Calculated properties

[RPBE//rev-vdW-DF2] reaction Ru(CH2CHCH2)2(cod)* → Ru(cyclo[CCH2CH2CHCHCH2CH2CH])(CH2CHCH2)2* + H* on Ru(0001) precovered with 7.5 NH per nm², 1.59 nm² cell, cod: 1,5-cyclooctadiene (remark: the layer has a lower arrangement that the search missed; it binds differently on the clean surface): ΔETS relative to the clean surface (gas-phase reference for both) = 1.08 eV
[r2SCAN] amorphous indium gallium zinc oxide with an atomic ratio of In:Ga:Zn = 3:1:2, O atom (bonded to 1 In, 1 Ga and 2 Zn; 2.67 Å from the defect) at interstitial H (charge -1; as H on metal; nearest metals In at 1.8 Å, Zn at 2.0 Å, Ga at 2.7 Å, In at 2.8 Å and Zn at 2.9 Å) (remark: not checked against measurements; a learned potential made the glass; usually not the lowest form at this charge; includes a lasting rearrangement of the glass; without the cell's charged background, about 0.2 eV higher per unit of positive charge; with the core hole its sign may differ): initial-state ΔBE(O 1s) vs. the O mean in the defect-free film = 0.25 eV, defect-induced initial-state shift in the O 1s binding energy of the same atom = 0.03 eV
[PW6B95-D3(BJ)//ωB97X-D3(BJ)] gas-phase abstraction pathway from Ga(C2H5)3 + Cl to Ga(CH3CH)(C2H5)2 + HCl: ΔH_rxn at 298 K = -42.0 kJ/mol
[PBEsol on r²SCAN+rVV10 geometries] nonpolar o-phase (Pbcn) HfO2 (010) film with 6 layers of metal ions and vacuum on both sides, indexed on a 4.9 × 5.7 × 5.2 Å cell, with 1 H2O taken up on each face per 25 Å² cell (remark: not checked against measurements; it may have no barrier to the lower form; sensitive to the arrangement of H; only metastable): abs. face-to-face vacuum-level offset = 0.00 eV
[HSE06] cubic Y2O3, Ge-Hf pair (GeY–HfY), charge -1, spin 1/2, on the Y site with 6 O at a mean 2.28 Å and the Y site with 6 O at a mean 2.28 Å, about C1 symmetry, nucleus: O with 1 Hf at 2.05 Å and 2 Y at 2.26 to 2.27 Å, 3.18 Å from the atom with the most spin: ¹⁷O principal hyperfine coupling constant (smallest in magnitude) = -9.07 MHz, intermediate-magnitude principal value of the ¹⁷O hyperfine tensor = -9.17 MHz, ¹⁷O principal hyperfine coupling constant (largest in magnitude) = -16.8 MHz, core correction A1c to the ¹⁷O Fermi-contact hyperfine coupling = 1.91 MHz
[HSE06] wurtzite AlN, Ge-vacancy pair (GeAl–VAl), charge 0, spin 1, about C1 symmetry, nucleus: N with 3 Al at 1.87 Å, 3.47 Å from the atom with the most spin: p contribution to the site's PAW-sphere spin magnetisation = 0.493 electrons
[r²SCAN on HSE06 geometries] α-quartz SiO2 (P3221), C on Si's site next to interstitial K, charge 0, spin 1/2, about C1 symmetry, nucleus: Si with 4 O at 1.60 to 1.62 Å, 2.86 Å from the atom with the most spin: net spin within the atom's Voronoi cell = 0.017 electrons
[HSE06] interstitial O near the interface of orthorhombic Hf0.5Zr0.5O2(100) on amorphous SiO2, 4.4 Å into the amorphous SiO2 from interface 1, bonded to 2 Si at charge 0, bonded to 2 Si at charge -2, Fermi level at the VBM of orthorhombic Hf0.5Zr0.5O2, against O2 molecules (remark: one site in one model; the defect moves or rebonds away from this site; not converged with the cell's size; its depth differs with its charge; not checked against measurements): defect formation energy E_f for q = -2 = 8.70 eV
[PBEsol] Pd 4-mer on Si(111) with a complete CH3 termination of one CH3 on every top Si atom, lowest form found, unreacted with the surface (remark: the same calculation in r2SCAN+rVV10 missed its lab check; an atom lies within the surface; the lowest form lies wholly beneath the top layer; rests on an intact structure that is metastable against reacting with the surface; the flat form isn't level): ΔE of fission into supported clusters of size 2 and 2 = 0.92 eV
[HSE06 ΔSCF on r²SCAN+rVV10 geometries] hydroxylated α-Al2O3(0001) (15.3 bridging OH/nm²), C atom (in C10H14IrO4; bonded to O and 2 C; C-O 1.28 Å, C-C 1.40 to 1.50 Å; one of 2 alike) of the adsorbed product of the step O-H* + Ir(acac)3 → O-Ir(acac)2* + Hacac, coverage 0.73 per nm² (remark: not checked against measurements; the product may have lower forms; less sure, as electrons probably drifted into a level that the hole pulls down): core-level C 1s binding-energy shift (relative to C bonded to O and 2 C in gaseous Ir(acac)3) = -0.88 eV
[CCSD(T)//ωB97X-D3(BJ)] gas-phase dissociative electron attachment e⁻ + AsMe2(OtBu) → AsMe2 + OtBu⁻ (remark: not checked against measurements): thermochemical threshold Eth(0 K) = 1.35 eV
[ωB97M-V//r²SCAN+rVV10] WF6 adsorbate on a fluorinated wz-ZnO(0001) slab with 5.6 bridging F per nm², coverage 0.92 per nm², intact (remark: not checked against measurements; the slab has an unscreened polarization field; at best metastable, as a reacted form is lower in r2SCAN+rVV10; a bond of the surface opens): Ead (negative values indicate attraction to the surface) = -1.09 eV
[DD-r²SCAN] ZnGaInO4 (#10), F-F pair (F_i–F_i), with its cations ordered, net spin 0 μB at charge 0 and 1 μB at charge -1, in a metastable form at charge 0 (remark: a lower electronic state was found; it has rearranged away from the named sites; one charge is never the lowest (negative U); one vibration describes it poorly; from an extrapolated curve; such barriers missed their lab check, and real ones can be far lower): classical e⁻ capture barrier (CCD curve crossing, q_initial = 0) = 1.49 eV
[rev-vdW-DF2] bare Cu(111), band of the bend of CH bonded to two C and Cu (mixed with the bend of CH bonded to two C; the 3rd highest in wavenumber of 8 such; 2 modes per cell) at the reacting site after the step RuCp2 → Ru(C5H5)* + C5H5*, 0.9 nm² cell (remark: not checked against measurements; the product may have lower forms): absolute IR intensity A per cell (E-field perpendicular to the surface) = 0.0 km/mol
[r²SCAN+rVV10] (0001)-oriented β-Si3N4 with 6.0 NH2 and 6.0 NH surface species per nm², gain peak (mostly the N-H stretch of weakly hydrogen-bonded NH bonded to Ru and Si) in the infrared difference spectrum (after less before, reacting groups only, field normal to the surface, 20 cm-1 line width) of the step N-H* + RuCp2 → N-Ru(C5H5)* + CpH, 1.5 nm² cell (remark: not checked against measurements; the product may have lower forms): ΔIIR gained per cell (equal-height single line) = 2.9 km/mol
[r2SCAN] gallium zinc oxide (amorphous, 5 Ga per 1 Zn), O atom (bonded to 2 Ga and 2 Zn; 3.97 Å from the defect) at an O vacancy holding two H (charge +2; as one H on metal and a hydroxyl; the missing O was bonded to 3 Ga; nearest metals Ga at 1.9 Å, Ga at 2.0 Å, Ga at 2.1 Å, Zn at 3.0 Å and Ga at 3.1 Å) (remark: not checked against measurements; a learned potential made the glass; without the cell's charged background, about 0.2 eV higher per unit of positive charge; with the core hole its sign may differ): initial-state ΔBE(O 1s) vs. the O mean in the defect-free film = 0.13 eV, defect-induced initial-state shift in the O 1s binding energy of the same atom = 0.04 eV